Computed values

ZnGaInO₄ (space group P2/m), Zn_Ga-Zn_Ga associate, Ga and Zn ordered in rows, charge -1, spin 1/2, about Cs symmetry, nucleus: Zn with 4 O at 1.96 to 2.00 Å, 2.0 Å from the atom with the most spin / PBEsol on HSE06 geometries / eQV_zz/h (⁶⁷Zn): 9.56 MHz / integrated spin magnetization in the atom's Voronoi volume: 0.017 electrons